{"formula": "Hf2Zr2S7Se", "sg": "P3m1", "xc": "HSE06+D3(BJ)", "theoretical band gap [eV]": 1.17}
{"formula": "Pb4Zn4Se7Te", "sg": "P3m1", "case": "cell parameters taken from Cd4Zn4Se7Te", "xc": "GW (G₀W₀@r2SCAN)", "theoretical band gap [eV]": 0.68}
{"formula": "LiNbIrGa", "sg": "F-43m", "xc": "HSE12", "theoretical band gap [eV]": 1.27}
{"formula": "Pt2Pb5", "sg": "R-3m", "xc": "HSE06 hybrid DFT", "theoretical band gap [eV]": 0.00}
{"formula": "CuZr2Sb3", "sg": "P-4m2", "xc": "r2SCAN+SOC", "theoretical band gap [eV]": 0.00}
{"formula": "HfTiZr2S8", "sg": "C2", "xc": "DD-r2SCANH", "theoretical band gap [eV]": 1.31}
{"formula": "Zr2AgAuCd4", "sg": "Amm2", "xc": "HSE06 hybrid DFT", "theoretical band gap [eV]": 0.00}
{"formula": "CsMg4SbAs2", "sg": "P4/mmm", "case": "(100)-plane biaxial strain: -1%", "xc": "r2SCAN meta-GGA", "theoretical band gap [eV]": 1.33}
{"formula": "BaZrV2O8", "sg": "P-3m1", "xc": "BLYP", "theoretical band gap [eV]": 3.03}
{"formula": "W2MoRh", "sg": "R-3m", "case": "cell parameters taken from W2MoCo", "xc": "HSE06 hybrid DFT", "theoretical band gap [eV]": 0.00}
{"formula": "C2Cl6Zn", "sg": "P21/c", "case": "pressurized to 2 GPa", "xc": "DSH", "theoretical band gap [eV]": 6.24}
{"formula": "MgNbRh2", "sg": "Fm-3m", "xc": "GGA-PBEsol", "theoretical band gap [eV]": 0.00}
{"formula": "RbScSSe", "sg": "R3m", "xc": "HSE06 hybrid DFT", "theoretical band gap [eV]": 2.49}
{"formula": "Ba2GeTe4", "sg": "P21/m", "xc": "DD-r2SCANH", "theoretical band gap [eV]": 1.50}
{"formula": "WSi", "sg": "P213", "case": "+4.5% uniaxial strain along [111]", "xc": "HSE12", "theoretical band gap [eV]": 0.00}
{"formula": "C2N2S2", "sg": "P212121", "case": "cell parameters taken from C2N2Se2", "xc": "MN12-SX", "theoretical band gap [eV]": 4.05}
{"formula": "BaFeS2O8", "sg": "P-3m1", "case": "uniaxially strained by +1.5% along [0001], zero transverse strain", "xc": "r2SCAN0", "theoretical band gap [eV]": 5.20}
{"formula": "Mg8S5Se2Te", "sg": "P3m1", "xc": "HSE06 hybrid DFT", "theoretical band gap [eV]": 2.04}
{"formula": "ScTaZn4", "sg": "P63mc", "xc": "rev-vdW-DF2", "theoretical band gap [eV]": 0.00}
{"formula": "Al3Ga3S6TeSe2", "sg": "Cm", "xc": "BLYP+D3(BJ)", "theoretical band gap [eV]": 0.71}
{"formula": "Ni7Ag", "sg": "Fm-3m", "xc": "HSE12", "theoretical band gap [eV]": 0.00}
{"formula": "C6F4Br2", "sg": "P21/c", "case": "cell parameters taken from C6F4I2", "xc": "rVV10", "theoretical band gap [eV]": 2.83}
{"formula": "MgIn2S4", "sg": "R-3m", "xc": "HSEsol", "theoretical band gap [eV]": 1.98}
{"formula": "NiTa2Cl12", "sg": "P-1", "case": "uniaxially strained by -2.4% along [100]", "xc": "HSE06 hybrid DFT", "theoretical band gap [eV]": 3.57}